Calculated properties

Formula	Symmetry	System	Method	Remark	Result	expt.
FeCo2NiB4	Pm	C substituting for B (site 3 of 4), 1 in 16	AM05	doubtful: it includes the strain energy of another functional's geometry	energy of substitution 2.2 eV	-
ordered WSe0.5Te1.5	P-3m1, trigonal	P substitutional on Se (P_Se), 1-in-8 replacement	HSE	doubtful	total spin magnetic moment of the cell 0.500 Bohr magnetons; maximum atom-resolved spin moment 0.102 Bohr magnetons	-
GaTaO4	Pnc2	(110) surface, 8.5 Å film	HISS	-	IP 10.2 eV	-
La3Pt2	R-3	neutral La vacancy (10-fold site), 30-atom cell	GGA-PBEsol	doubtful: a label or description may not fit the structure that was computed	electronic DOS in a window of about ±0.4 eV centered on the Fermi energy 0.895 states/eV per atom	-
(100) ordered In0.4Ga0.6P0.8As0.2 surface	Imm2, orthorhombic	4.0 Å thick	HSE	-	E_vac − E_CBM 3.5 eV	-
SrAg2Te2	P-3m1	(10-11) surface, 14.2 Å film	r²SCAN	-	E_surf 0.2 J m-2	-
(110) AuLa3Zn2 surface	P4/mmm, tetragonal	7.9 Å thick	HSE	-	E_vac − EF 3.1 eV	-
Bi2MgTe4	R-3m, rhombohedral	-	rVV10	-	harmonic mean of the directional hole effective masses 0.198 mₑ; modulus of rigidity (Hill average) 18.57 GPa; VRH-averaged elastic modulus E 47.39 GPa; C11 65.60 GPa; C12 23.99 GPa	-
rock-salt indium monoselenide	-	Sc substitutional on In (Sc_In), 12.5% Sc doping	LDA	doubtful: the k-mesh, or the interpolation on it, may be too coarse	electronic DOS in a window of about ±0.4 eV centered on the Fermi energy 0.397 states/eV per atom	-
Mo2S8WZr	P-6m2, hexagonal	N substitutional on S (N_S) (site 1 of 4), 1-in-24 replacement	r2SCAN+D3(BJ)	-	lattice constant a 3.249 Å; unit-cell parameter c 24.62 Å; average distance from the impurity site to the 3 nearest atoms 2.013 Å; volume change per atom -0.817 %	-
Ca4ClPS2	I4/mmm, tetragonal	-	r²SCAN	-	ΔEf -2.2 eV atom⁻¹	-
Hf4N2SZn	P-6m2, hexagonal	neutral N monovacancy (V_N), 32-atom simulation cell	r²SCAN	-	electronic DOS in a window of about ±0.4 eV centered on the Fermi energy 0.396 states/eV per atom	-
Cu3Ga2Sc	P6_3/mmc, hexagonal	-	MACE-MPA-0 (machine-learned potential)	-	C44 23.86 GPa; Poisson's ratio (Hill) 0.343; vL (polycrystal) 4.602 km s⁻¹; transverse sound velocity vt of the polycrystalline aggregate 2.253 km s⁻¹; elastic Debye temperature θD 306.7 K	-
Hf2Pd4Si4Zr	Immm, orthorhombic	-	HSE	-	calculated bandgap energy 0.0 eV	-
SrMgAu	Pnma	(001) surface, 8.9 Å film	r²SCAN	-	E_vac − EF 2.5 eV	-
Al2O3	Pbcn	As substituting for O (site 1 of 2), 1 in 24	r2SCAN+D3(BJ)	-	calculated widest gap in the density of states around EF 2.306 eV; calculated gap between the highest occupied and lowest unoccupied levels 1.073 eV	undoped Al2O3 (α, R-3c): band gap 8.7 eV (single crystal)
(100) platinum monoboride surface	I4/mmm, tetragonal	7.6 Å thick	TM	-	E_vac − EF 5.1 eV	-
SrAu2Sn2	P21/m	-	r²SCAN	-	ΔEf -0.6 eV atom⁻¹	-
CdKO2Rb	I4mm, tetragonal	-	r²SCAN	-	calculated Eg (direct) 1.994 eV	-
Tl2O2ClBr	Pmm2	sheet, 2 layers	MS1	-	conduction-band effective mass 0.31 mₑ	-
LaNiO4Sr	Cmcm, orthorhombic	Y substitutional on La (Y_La), 1-in-4 replacement	r2SCAN+rVV10	doubtful: it includes the strain energy of another functional's geometry	energy of substitution -0.5 eV	-
AgInMgS3	Cm, monoclinic	-	r²SCAN	-	calculated bandgap energy 1.1 eV	-
stannite-type Cu2GeMnSe4	-	-	PBEsol+DMFT	-	long-time d-shell moment in the paramagnet (maximum over sites) 4.454 Bohr magnetons; maximum equal-time d-shell moment 4.499 Bohr magnetons	-
BrPoSc	Pmmn, orthorhombic	-	PET-MAD-S 1.6+D3(BJ) (machine-learned potential)	-	modulus of rigidity (Hill average) 11.19 GPa; VRH-averaged elastic modulus E 28.91 GPa; Poisson's ratio (Hill) 0.292	-